LiTlMg2Cl6 (C2/c) by r²SCAN+rVV10 -> per-atom electron population of the occupied Tl(6s) states 2.0, centroid of the occupied Tl 6s PDOS (E_VBM = 0) -2.80 eV, per-atom electron population of the occupied Tl(6p) states 0.8, per-atom electron population of the occupied Cl(3p) states 5.7, centroid of the occupied Cl 3p PDOS (E_VBM = 0) -2.16 eV